DFT results

C5NbTa4 [I4/m], (001) surface plane, thickness t = 6.7 Å / r²SCAN+SOC / vacuum work function 3.50 eV
IrLaSn [P-62m], (10-10) surface plane, thickness t = 19.3 Å / DFT-PBEsol / vacuum work function 2.91 eV
AgW7 [Cmmm], (100) surface plane, thickness t = 7.9 Å / DFT-r2SCAN / vacuum work function 4.23 eV
Pt4Pd3 [Immm], (010) surface, 9.8 Å film / HISS / vacuum work function 5.64 eV
Zr4Ag [I4/mmm], (101) surface, 9.4 Å film / DFT-PBEsol / vacuum work function 3.51 eV
Co5Ta4, thin film exposing the (100) face, ~12 Å thick ({110} of the parent cubic lattice), outermost Co replaced by Ni / DFT-HSE06 / vacuum work function 4.17 eV
Ba2CuPtZn6 [R-3m], (11-20) surface plane, thickness t = 9.9 Å / HSE12s / vacuum work function 3.28 eV
C3N2Ti8 [C2/m], (110) surface plane, thickness t = 5.1 Å / DFT-HSE06 / vacuum work function 3.40 eV
CN2Nb3 [P21], (110) surface plane, thickness t = 8.8 Å / DFT-r2SCAN / vacuum work function 3.72 eV
Mg4Sc5Al [P4/mmm], (110) surface, 9.9 Å film / DFT-r2SCAN / vacuum work function 3.90 eV
TaVWSi6 [Fmm2], (010) surface, 7.9 Å film / DFT-HSE06 / vacuum work function 4.29 eV
CoCuInNb [F-43m], (110) surface plane, thickness t = 10.8 Å / r²SCAN+rVV10 / vacuum work function 4.58 eV
CaGaIr2Y [Imm2], (100) surface plane, thickness t = 10.1 Å / DFT-r2SCAN / vacuum work function 3.32 eV
La8AgCu2 [C2/m], (110) surface, 14.8 Å film / DFT-PBEsol / vacuum work function 2.76 eV
C4HfMoZr2 [R3m], (11-20) surface plane, thickness t = 8.1 Å / DFT-PBEsol / vacuum work function 3.61 eV
Ge2LaPd4 [P42/mnm], (001) surface plane, thickness t = 7.9 Å / DFT-PBEsol / vacuum work function 4.11 eV